DFT (r2SCAN) predicts that Er3Cu4Si4 (Immm) has a C11 of 233 GPa, a C12 of 76.4 GPa, a C13 of 57.8 GPa, a C22 of 216 GPa, a C23 of 56.9 GPa and a C33 of 243 GPa.
DFT (r2SCAN) predicts that CaNiGa6 (P4/mmm) has a C11 of 138 GPa, a C12 of 33.8 GPa, a C13 of 60.1 GPa, a C33 of 133 GPa, a C44 of 35.8 GPa and a C66 of 32.8 GPa.
DFT (r2SCAN) gives SrBiO2F (P2_1/m) a C44 of 31.2 GPa, a C55 of 13.5 GPa, a C66 of 26.4 GPa, a C15 of -5.9 GPa, a C25 of -10.6 GPa and a C35 of -17.8 GPa.
DFT (r2SCAN) gives La2Ga5Al (Amm2) a C11 of 147 GPa, a C12 of 40.7 GPa, a C13 of 41.2 GPa, a C22 of 114 GPa, a C23 of 45.9 GPa and a C33 of 109 GPa.
DFT (r2SCAN) gives Sc2TaFe (Imm2) a C11 of 160 GPa, a C12 of 49.9 GPa, a C13 of 54.7 GPa, a C22 of 187 GPa, a C23 of 50.3 GPa and a C33 of 162 GPa.
DFT (r2SCAN) predicts that CaLaPdSi3 (Fmmm) has a C11 of 206 GPa, a C12 of 38.9 GPa, a C13 of 65.1 GPa, a C22 of 126 GPa, a C23 of 40.4 GPa and a C33 of 191 GPa.
DFT (r2SCAN) gives BaPt2P3 (P2_1/c) a C11 of 163 GPa, a C12 of 66.3 GPa, a C13 of 101 GPa, a C22 of 225 GPa, a C23 of 45.5 GPa and a C33 of 107 GPa.
DFT (r2SCAN) predicts that Ba5Ga2Bi (I4/mcm) has a C11 of 40.3 GPa, a C12 of 15.6 GPa, a C13 of 16.0 GPa, a C33 of 28.3 GPa, a C44 of 16.2 GPa and a C66 of 16.9 GPa.
DFT (r2SCAN) gives Sr2RhIrIn4 (Amm2) a C44 of 28.3 GPa, a C55 of 31.8 GPa and a C66 of 56.5 GPa.
DFT (r2SCAN) predicts that Sc3ZrC2Se2 (P3m1) has a C11 of 257 GPa, a C12 of 69.6 GPa, a C13 of 68.3 GPa, a C33 of 262 GPa, a C44 of 96.6 GPa and a C14 of -2.8 GPa.
DFT (r2SCAN) gives Ca2Zn (C2/m) a C46 of -3.3 GPa.
DFT (r2SCAN) gives KPr(SeO4)2 (P2_1/c) a C11 of 48.1 GPa, a C12 of 24.0 GPa, a C13 of 28.3 GPa, a C22 of 98.2 GPa, a C23 of 21.3 GPa and a C33 of 96.9 GPa.
DFT (r2SCAN) predicts that Ba3BP3O12 (Ibca) has a C44 of 27.4 GPa, a C55 of 16.0 GPa and a C66 of 24.6 GPa.
DFT (r2SCAN) gives CaAgZn2 (Cmcm) a C11 of 99.5 GPa, a C12 of 35.5 GPa, a C13 of 52.0 GPa, a C22 of 92.3 GPa, a C23 of 49.0 GPa and a C33 of 80.1 GPa.
DFT (r2SCAN) gives Y3VPd12 (P4/mmm) a C11 of 208 GPa, a C12 of 113 GPa, a C13 of 115 GPa, a C33 of 208 GPa, a C44 of 76.6 GPa and a C66 of 77.7 GPa.
r2SCAN+U predicts that Li12Mo5O17 (P-1) has a C45 of 0.1 GPa, a C46 of 5.1 GPa and a C56 of 2.4 GPa.
DFT (r2SCAN) gives BaNiN3 (C2/m) a C11 of 83.7 GPa, a C12 of 26.8 GPa, a C13 of 16.0 GPa, a C22 of 43.6 GPa, a C23 of 25.4 GPa and a C33 of 75.4 GPa.
DFT (r2SCAN) gives BiCu(PO4)2 (P2_1/m) a C11 of 50.3 GPa, a C12 of 30.0 GPa, a C13 of -8.1 GPa, a C22 of 145 GPa, a C23 of 26.1 GPa and a C33 of 53.5 GPa.
r2SCAN+U+rVV10 predicts that alpha-FeC2O4·2H2O has a C11 of 21.6 GPa, a C12 of 11.6 GPa, a C13 of 16.9 GPa, a C22 of 167 GPa, a C23 of 36.0 GPa and a C33 of 111 GPa.
DFT (r2SCAN) gives Sc4CoAg3 (P4/mmm) a C11 of 132 GPa, a C12 of 61.2 GPa, a C13 of 78.2 GPa, a C33 of 118 GPa, a C44 of 50.6 GPa and a C66 of 42.2 GPa.
DFT (r2SCAN) gives AgCu5F12 (P-1) a C44 of 28.8 GPa, a C55 of 27.3 GPa, a C66 of 67.7 GPa, a C14 of 0.2 GPa, a C15 of -17.8 GPa and a C16 of 0.8 GPa.
DFT (r2SCAN) predicts that La13Zn2 (P-1) has a C44 of 20.3 GPa, a C55 of 13.9 GPa, a C66 of 15.5 GPa, a C14 of 0.7 GPa, a C15 of 4.2 GPa and a C16 of 0.6 GPa.
DFT (r2SCAN) gives La2IrPd (Amm2) a C11 of 108 GPa, a C12 of 78.4 GPa, a C13 of 82.2 GPa, a C22 of 114 GPa, a C23 of 54.8 GPa and a C33 of 111 GPa.
DFT (r2SCAN) predicts that Mg4AgIn3 (P4/mmm) has a C11 of 63.8 GPa, a C12 of 35.0 GPa, a C13 of 50.9 GPa, a C33 of 52.3 GPa, a C44 of 17.3 GPa and a C66 of 26.5 GPa.